DFT results

| formula | symmetry | system | theory | result | measured |
|---|---|---|---|---|---|
| YAlGa2N4 | Cm | - | DFT-PBE | mass density 5.962 g cm⁻³; mean nearest-neighbor separation 2.075 Å; cell parameter a 10.30 Å; cell length b 3.115 Å; length of lattice vector c 5.473 Å; cell angle beta (conventional cell) 98.78 ° | - |
| WMoSe$_{4}$ | P$\bar{6}$m2 | - | PBE+D3(BJ) | mass density 8.320 g cm⁻³; mean nearest-neighbor separation 2.532 Å; cell parameter a 3.280 Å; length of lattice vector c 12.76 Å; average nearest-neighbor distance at the 6-coordinate W site 2.536 Å | - |
| AuCuGa4 | Pmn21 | - | DFT-PBEsol | mass density 9.133 g cm⁻³; mean nearest-neighbor separation 2.578 Å; cell parameter a 3.948 Å; cell length b 6.480 Å; length of lattice vector c 7.667 Å | - |
| InTe | R3m | - | PBE+D3(BJ) | mass density 5.792 g cm⁻³; mean nearest-neighbor separation 2.815 Å; cell parameter a 4.306 Å; length of lattice vector c 25.96 Å; average nearest-neighbor distance at the 3-coordinate Te site 2.852 Å | InTe (tetragonal, I4/mcm): density 6.29 g/cm³ |
| ZrBrCl | P4/nmm | - | DFT-PBE | mass density 4.939 g cm⁻³; mean nearest-neighbor separation 2.796 Å; cell parameter a 4.642 Å; length of lattice vector c 6.446 Å; average nearest-neighbor distance at the 8-coordinate Zr site 2.829 Å | - |
| ScLuBiAlO$_{6}$ | R3 | - | DFT-PBE | mass density 7.338 g cm⁻³; mean nearest-neighbor separation 2.043 Å; cell parameter a 5.533 Å; length of lattice vector c 14.13 Å | - |
| cubic Cs$_{3}$Sb | - | uniaxial strain ∥ [110]: -2.4% | DFT-PBEsol | mass density 4.709 g cm⁻³; mean nearest-neighbor separation 3.892 Å; d$_{min}$(Sb–first shell) 3.890 Å; distance from Sb to its farthest first-shell neighbor 3.926 Å; average Poisson strain 0.857 % | unstrained Cs3Sb (cubic, Fm-3m): density 4.4 g/cm³ |
| Zn$_{2}$SeTe | P$\bar{4}$m2 | - | DFT-PBE | mass density 5.322 g cm⁻³; mean nearest-neighbor separation 2.548 Å; cell parameter a 4.212 Å; length of lattice vector c 5.932 Å; d$_{min}$(Zn–any atom) 2.518 Å | - |